Calculated properties

Calculations on RbCuInN2 in P-4m2, #115 with DFT-PBE yield a formation enthalpy of 0.5 eV per atom.
Calculations on Ru2CoNiSi8 in R3m, #160 with DFT (LDA) (remark: doubtful: it includes the strain energy of another functional's geometry) yield a formation enthalpy of -0.4 eV per atom.
With MACE-MPA-0 (machine-learned potential), we obtain for AuCu3-type LaBi3 a formation enthalpy of -0.6 eV per atom.
With PET-OMat-S (machine-learned potential), we obtain for Pd3Li3Al2 in Pmm2, #25 a formation enthalpy of -0.5 eV per atom.
With DFT-r2SCAN, we obtain for ZrMnSi2 in Pmn21 (remark: doubtful: it includes the strain energy of another functional's geometry) a formation enthalpy of -0.5 eV per atom.
With DFT (LDA), we obtain for Sn3S2Se4 in C2/m (C2/m order with 33% unlike pairs) (remark: doubtful: it includes the strain energy of another functional's geometry) a formation enthalpy of -0.4 eV per atom.
Calculations on Hf8Mo4CN3 in P-3m1, #164 with WC (remark: doubtful: it includes the strain energy of another functional's geometry) yield a formation enthalpy of -0.8 eV per atom.
With SevenNet-0 (machine-learned potential), we obtain for YAgOS in I-4m2, #119 a formation enthalpy of -1.5 eV per atom.